Simulation summary

amorphous SiO2 with 4.1 OH per nm², reaction O-H* + Ru(EtCp)2 → O-Ru(EtCp)* + EtCpH (Ru(EtCp)2 = bis(ethylcyclopentadienyl)ruthenium) at a full inhibitor layer of pivalic acid (bound by tBuCOOH + OH* → C5H9O2* + H2O; 2.8 per nm²), less one molecule per cell,, 1.45 nm² cell; rev-vdW-DF2//r2SCAN+rVV10 (remark: not checked against measurements; an unconfirmed saddle; one patch of a glass that a learned potential made; the slab has a lower form); E$_{TS}$ relative to the separated reactants: 1.20 eV; transition-state energy relative to the adsorbed state: 2.10 eV
bare W(110), reaction Ru(tmm)(CO)3 → Ru(tmm)(CO)2* + CO* (Ru(tmm)(CO)3 = tricarbonyl(trimethylenemethane)ruthenium) at a full inhibitor layer of pyridine (bound by pyridine → C5H4N* + ½ H2; 4.7 per nm²), 1.48 nm² cell; rev-vdW-DF2//r2SCAN+rVV10 (remark: not checked against measurements; a higher saddle may lie on the way; an unconfirmed saddle; the inhibitors move aside, over an unknown barrier); E$_{TS}$ relative to the separated reactants: 2.37 eV; transition-state energy relative to the adsorbed state: 2.77 eV; shift of the transition-state energy by the inhibitor, inhibited less uninhibited surface, each at its best site: 7.29 eV
amorphous Si$_{3}$N$_{4}$ surface with 4.3 NH$_{2}$ nm⁻² and 4.3 NH nm⁻², reaction N-H* + HfCp2Cl2 → N-Hf(C5H5)Cl2* + CpH (HfCp2Cl2 = dichlorobis(cyclopentadienyl)hafnium), A = 1.16 nm² per cell; ωB97M-V//r2SCAN+rVV10 (remark: r2SCAN+rVV10 missed its lab check on barriers; a higher saddle may lie on the way; its edge-sharing tetrahedra may be unusually reactive; one patch of a glass that a learned potential made; the slab has a lower form); E$_{TS}$ relative to the separated reactants: 0.97 eV
amorphous HfO2 with 6.7 OH per nm², reaction O-[C8H11O2Si]* + Hf(NMe2)4 → O-Hf(NMe2)3* + [C8H11O2Si]NMe2* (Hf(NMe2)4 = tetrakis(dimethylamido)hafnium) at a full inhibitor layer of trimethoxy(phenyl)silane (bound by SiPh(OMe)3 + H* → SiC8H11O2* + CH4O; 2.5 per nm²), 1.19 nm² cell; r2SCAN+rVV10 (remark: not checked against measurements; from a constrained structure, not a true saddle; one patch of a glass that a learned potential made); E$_{TS}$ relative to the separated reactants: 3.44 eV; transition-state energy relative to the adsorbed state: 4.30 eV
pristine Ru(0001), reaction HfCl4 → HfCl3* + Cl* at a full inhibitor layer of butylphosphonic acid (bound by BuPO3H2 → PC4H10O3* + ½ H2; 5.7 per nm²), A = 1.57 nm² per cell; optB88-vdW//r2SCAN+rVV10 (remark: not checked against measurements; a higher saddle may lie on the way; an inhibitor lifts off the surface, over an unknown barrier; from a constrained structure, not a true saddle; includes a rearrangement of the surface; the inhibitors move aside, over an unknown barrier; the reference layer relaxed to a lower form); E$_{TS}$ relative to the separated reactants: 1.68 eV; transition-state energy relative to the adsorbed state: 2.25 eV; shift of the transition-state energy by the inhibitor, inhibited less uninhibited surface, each at its best site: 3.92 eV
amorphous Al$_{2}$O$_{3}$ surface bearing 7.2 OH groups per nm², reaction O-H* + MoO2Cl2 → O-MoO2Cl* + HCl at a full inhibitor layer of methanethiol (bound by MeSH + OH* → CH3S* + H2O; 4.5 per nm²), less one molecule per cell,, A = 1.11 nm² per cell; r2SCAN+rVV10 (remark: not checked against measurements; an unconfirmed saddle; one patch of a glass that a learned potential made; the slab has a lower form); E$_{TS}$ relative to the separated reactants: -0.05 eV; transition-state energy relative to the adsorbed state: 1.31 eV
pristine Cu(111), reaction HfCl4 → HfCl3* + Cl* at a full inhibitor layer of 2,2,6,6-tetramethyl-3,5-heptanedione (enol) (bound by Hthd → C11H19O2* + ½ H2; 1.3 per nm²), less one molecule per cell,, A = 1.48 nm² per cell; optB88-vdW//r2SCAN+rVV10 (remark: not checked against measurements); E$_{TS}$ relative to the separated reactants: -1.03 eV; transition-state energy relative to the adsorbed state: 0.15 eV; shift of the transition-state energy by the inhibitor, inhibited less uninhibited surface, each at its best site: -0.32 eV; ΔE$_{rxn}$ (separated reactants → adsorbed products): -1.11 eV